With DFT-r2SCAN, we obtain for MnCu7Al4 (P-1) a largest magnetic moment from the spin density integrated over an atomic sphere of 3.58 Bohr magnetons.

With DFT-r2SCAN, we obtain for In1 Pt6 Ti1 (#123) an interband imaginary permittivity ε″ at 3 eV of 21 and an interband imaginary permittivity ε″ at 5 eV of 5.7.

With r2SCAN+U+rVV10, we obtain for Ag1 Ba1 Cl6 Cu2 (#2) an Ag-site V_zz of -1.81 ×10²¹ V/m², an Ag-site field-gradient asymmetry parameter of 0.86, a Ba-site V_zz of 5.34 ×10²¹ V/m², a Ba-site field-gradient asymmetry parameter of 0.97, a magnitude of C_Q(Ba) of 30.5 MHz and a highest-frequency Ba NQR line of 17.4 MHz.

With DFT-r2SCAN, we obtain for Au1 Co2 Mn1 N1 (#123) a rigidity modulus of 86.9 GPa, an E of 226 GPa, a Poisson ratio of 0.30, a ρ_calc of 10.9 g cm⁻³, an inverse volume compressibility of 187 GPa and a universal anisotropy of 0.11.

With DFT-r2SCAN, we obtain for P1 Sc4 Te3 (#65) a free-carrier plasma frequency of 2.65 eV, an rms Fermi velocity ⟨v_F²⟩^(1/2) of 3.63 ×10⁵ m/s, a product of resistivity and mean free path of 26.7 ×10⁻¹⁶ Ω m², a min. plasma freq. of 2.07 eV, a max. plasma freq. of 3.19 eV and a ρλ along the most favorable axis of 19.5 ×10⁻¹⁶ Ω m².

With DFT-r2SCAN, we obtain for Rh2MnGa (Fm-3m) a magnetic moment per atom of 0.00 μB/atom.

With DFT-HSE06, we obtain for Ba1 P1 Pd2 Sb1 (#139) a bandgap calculated with spin–orbit coupling (SOC) of 0.00 eV.

Calculations on In1 Ni4 Sb1 (#63) with DFT-r2SCAN yield a reflectivity (450 nm) of 48 %, a reflectivity (550 nm) of 56 %, a reflectivity (633 nm) of 62 % and a reflectivity (650 nm) of 63 %.

Calculations on Ru1 Ta1 V2 (#216) with DFT-r2SCAN yield an atomic volume of 14.6 Å3/atom.

With DFT-r2SCAN, we obtain for As4 Ni1 Pd2 (#12) a density of states at the Fermi level of 0.38 per eV per atom.

Calculations on tetragonal Mn2B (I4/mcm) with DFT-r2SCAN yield an average Mn Bader charge of 0.42 e and an average B Bader charge of -0.84 e.

Calculations on Mg1 Pd4 Y1 Zn2 (#166) with DFT-r2SCAN yield a CIELAB lightness of 81, an a* coordinate in CIELAB color space of 2, a b* value of 15 and a chroma C* of 15.

Calculations on B1 Pd2 Pt6 (#225) with DFT-r2SCAN yield a bandgap calculated with spin–orbit coupling (SOC) of 0.00 eV.

Calculations on Hf1 O6 Sn1 Sr2 (#225) with DFT-r2SCAN yield a B/G of 1.68, a v_l of 6.67 km/s, a transverse acoustic velocity of 3.84 km/s, a Debye-averaged speed of sound of 4.27 km/s, a θ_D of 531 K and a minimum lattice thermal conductivity κ_min of 1.4 W m-1 K-1.

Calculations on ZrCoRuSn (F-43m) with r2SCAN + SOC yield a magnetocrystalline anisotropy constant of -0.35 MJ/m³ and a magnetocrystalline anisotropy energy of -0.14 meV per magnetic atom.

With r2SCAN+rVV10, we obtain for La1 Te3 (#63) a wavelength of the dip in reflectivity of 450 nm and a reflectance at the dip of 27 %.